First-principles data

GaAlAsSb (space group R3m, rhombohedral) (+1.6% equibiaxial strain in (0001)) was studied in DFT-LDA, where its mean atomic volume equals 26 A^3/atom. In$_2$GaAsSb$_2$ (space group P3m1, trigonal) was studied in DFT-LDA, where its mean atomic volume equals 29 A^3/atom.